| Crystal | Space group | Case | Method | Remark | Result |
|---|---|---|---|---|---|
| monoclinic HfO2 | - | Sn_Hf–N_O center, charge 0, spin 1/2, on the O site with 3 Hf at a mean 2.08 Å, about C1 symmetry, nucleus: O with 3 Hf at 2.04 to 2.15 Å, 2.75 Å from the atom with the most spin | DD-PBE0 on HSE06 geometries | this charge is never the stable one | isotropic ¹⁷O hyperfine coupling a -13.1 MHz; axial ¹⁷O hyperfine coupling b (A∥ = a + 2b) -6.26 MHz; quadrupole coupling eQVzz/h of ¹⁷O 0.96 MHz; net spin on the atom (in its Voronoi cell) 0.037 electrons |
| monoclinic ZrO2 | P21/c | Os on Zr's site, charge +2, spin 1, about C1 symmetry, nucleus: O with 1 Os at 1.88 Å and 2 Zr at 2.24 to 2.29 Å, 1.88 Å from the atom with the most spin | r2SCAN on HSE06 geometries | in a test radical the isotropic part was over 25% off the all-electron value | isotropic ¹⁷O hyperfine coupling a -11.5 MHz; axial ¹⁷O hyperfine coupling b (A∥ = a + 2b) -8.18 MHz |
| α-Al2O3 | #167 | H_i–Ca_Al center, charge +2, spin 1, about C1 symmetry, nucleus: O with 4 Al at 1.87 to 2.19 Å and 1 O at 2.15 Å, with the most spin | DD-PBE0 on HSE06 geometries | - | isotropic ¹⁷O hyperfine coupling a -31.5 MHz; axial ¹⁷O hyperfine coupling b (A∥ = a + 2b) -45.0 MHz; quadrupole coupling eQVzz/h of ¹⁷O -9.63 MHz; net spin on the atom (in its Voronoi cell) 0.549 electrons |
| rock-salt MgO | - | V_Mg–Ti_Mg center, charge -1, spin 1/2, about Cs symmetry, nucleus: O with 6 Mg at 2.08 to 2.14 Å, 4.69 Å from the atom with the most spin, mean of 2 alike | HSE | - | isotropic ¹⁷O hyperfine coupling a -0.41 MHz; axial ¹⁷O hyperfine coupling b (A∥ = a + 2b) -0.16 MHz; quadrupole coupling eQVzz/h of ¹⁷O 0.29 MHz; field-gradient asymmetry η 0.05; net spin on the atom (in its Voronoi cell) 0.001 electrons |
| ordered Hf0.5Zr0.5O2 | #7 | point defect Pt_Hf, polar orthorhombic phase, Hf and Zr in alternate (001) planes, charge -1, spin 1/2, about C1 symmetry, nucleus: O with 1 Pt at 2.07 Å, 1 Hf at 2.17 Å and 2 Zr at 2.18 to 2.27 Å, 2.07 Å from the atom with the most spin | PBEsol on HSE06 geometries | - | isotropic ¹⁷O hyperfine coupling a -11.6 MHz; axial ¹⁷O hyperfine coupling b (A∥ = a + 2b) -3.26 MHz; quadrupole coupling eQVzz/h of ¹⁷O -4.12 MHz; net spin on the atom (in its Voronoi cell) 0.016 electrons |
| α-quartz SiO2 | P3221 | Sn on Si's site next to interstitial Cu, charge +2, spin 1/2, about C1 symmetry, nucleus: O with 2 Si at 1.65 to 1.67 Å and 1 Cu at 2.22 Å, 2.22 Å from the atom with the most spin | r2SCAN on HSE06 geometries | in a test radical the isotropic part was over 25% off the all-electron value | isotropic ¹⁷O hyperfine coupling a -24.0 MHz; axial ¹⁷O hyperfine coupling b (A∥ = a + 2b) -8.36 MHz |
| 3C-GaP | - | S_P–O_P center, charge +1, spin 1/2, about Cs symmetry, nucleus: O with 3 Ga at 2.00 to 2.01 Å, part of the defect, 2.84 Å from the atom with the most spin | DD-PBE0 on HSE06 geometries | this charge is never the stable one | isotropic ¹⁷O hyperfine coupling a -138 MHz; axial ¹⁷O hyperfine coupling b (A∥ = a + 2b) -9.23 MHz; quadrupole coupling eQVzz/h of ¹⁷O 6.18 MHz; net spin on the atom (in its Voronoi cell) 0.100 electrons |
| bixbyite Y2O3 | - | point defect Cu_Y, charge +2, spin 1, on the Y site with 6 O at a mean 2.28 Å, about C1 symmetry, nucleus: O with 1 Cu at 1.88 Å and 3 Y at 2.29 to 2.40 Å, 3.05 Å from the atom with the most spin | DD-PBE0 on HSE06 geometries | a lower, rearranged state exists | isotropic ¹⁷O hyperfine coupling a -1.15 MHz; axial ¹⁷O hyperfine coupling b (A∥ = a + 2b) -2.07 MHz; quadrupole coupling eQVzz/h of ¹⁷O -7.10 MHz; net spin on the atom (in its Voronoi cell) 0.021 electrons |
| rutile TiO2 | - | point defect Mn_Ti, charge -1, spin 2, about D2h symmetry, nucleus: O with 2 Ti at 1.89 to 1.98 Å and 1 Mn at 1.95 Å, 1.95 Å from the atom with the most spin, mean of 4 alike | DD-PBE0 on HSE06 geometries | - | isotropic ¹⁷O hyperfine coupling a -1.17 MHz; axial ¹⁷O hyperfine coupling b (A∥ = a + 2b) 1.54 MHz; quadrupole coupling eQVzz/h of ¹⁷O -2.92 MHz; net spin on the atom (in its Voronoi cell) 0.010 electrons |
| HfSiO4 | I41/amd | B on Si's site next to N on O's site, charge -1, spin 1/2, about Cs symmetry, nucleus: O with 1 Si at 1.62 Å and 2 Hf at 2.11 to 2.25 Å, 2.88 Å from the atom with the most spin, mean of 2 alike | DD-PBE0 on HSE06 geometries | - | isotropic ¹⁷O hyperfine coupling a -6.28 MHz; axial ¹⁷O hyperfine coupling b (A∥ = a + 2b) -2.69 MHz; net spin on the atom (in its Voronoi cell) 0.016 electrons |
| beta-Ga2O3 | #12 | Ge_Ga–C_O center, charge 0, spin 1/2, on the Ga site with 4 O at a mean 1.84 Å and the O site with 3 Ga at a mean 1.87 Å, about C1 symmetry, nucleus: O with 1 Ge at 1.81 Å and 3 Ga at 2.03 to 2.22 Å, 2.96 Å from the atom with the most spin | PBEsol on HSE06 geometries | - | isotropic ¹⁷O hyperfine coupling a -6.72 MHz; axial ¹⁷O hyperfine coupling b (A∥ = a + 2b) -1.99 MHz; quadrupole coupling eQVzz/h of ¹⁷O -4.22 MHz; net spin on the atom (in its Voronoi cell) 0.011 electrons |
| bixbyite In2O3 | Ia-3 | Sn on In's site next to Zn on In's site, charge +1, spin 1/2, on the In site with 6 O at a mean 2.19 Å and the In site with 6 O at a mean 2.19 Å, about C1 symmetry, nucleus: O with 4 In at 2.15 to 2.29 Å, 2.66 Å from the atom with the most spin | HSE | a lower, rearranged state exists | isotropic ¹⁷O hyperfine coupling a -12.4 MHz; axial ¹⁷O hyperfine coupling b (A∥ = a + 2b) -15.4 MHz; quadrupole coupling eQVzz/h of ¹⁷O -1.26 MHz; field-gradient asymmetry η 0.42; net spin on the atom (in its Voronoi cell) 0.086 electrons; net s spin on the atom (in its PAW sphere) 0.002 electrons |